Computed values

formula  method  remark  push-out barrier for step descent, from the upper edge [eV]
a single Bi adatom at a close-packed step of V(110)  GGA-PBEsol  the same calculation in r2SCAN+rVV10 missed its lab check on barriers; the adatom is metastable, as it's lower once it enters or rearranges the surface; a lower route may have been missed  0.400